Calculated properties

MgSbS3, sheet; revPBE+D3(BJ); EA 5.17 eV